Calculated properties

| Compound | System | Functional | Remark | Result |
|---|---|---|---|---|
| a-In–Ga–Zn–O with cation ratio In:Ga:Zn = 1:1:4 | O atom (neighbours Zn at 1.88 Å (which has 4 O), Zn at 1.92 Å (4 O), In at 2.27 Å (6 O), Zn at 2.47 Å (4 O); 2.57 Å from the defect) at an O vacancy with one H 2.9 Å away (charge -1; as H on metal; the missing O was bonded to 4 Zn; the metals nearest to the vacant site are Zn at 1.1 Å, Zn at 1.6 Å, Zn at 2.2 Å, Zn at 3.2 Å and Zn at 3.3 Å) | HSE06 ΔSCF on r2SCAN geometries | not checked against measurements; a learned potential made the glass; metals trap two of the electrons, and in HSE06 such forms are almost never as stable as charge +1; includes a lasting rearrangement of the glass; without the cell's charged background, about 0.2 eV higher per unit of positive charge | core-level O 1s binding-energy shift (relative to its element's mean in the defect-free film) -0.88 eV |
| monoclinic-phase HfO₂(010) capacitor with W(110) electrodes and 5.6 excess O atoms per nm² | O atom (bonded to 3 Hf at 2.04 to 2.09 Å; 3.0 Å from the defect's centre; 4.4 Å into the monoclinic HfO2(010) from the electrode's outer plane) at Si on Hf's site (2.0 Å into the monoclinic HfO2(010) from the electrode's outer plane) in a stack | r2SCAN ΔSCF | atoms' shifts narrowly missed their lab check; one small model of the interface; includes a wider rearrangement of the stack; the shift's zero is unsure by a few tenths of an eV | core-level O 1s binding-energy shift (relative to the mean line 3 to 5.5 Å from the metal in the monoclinic HfO2(010) without the defect) -0.29 eV |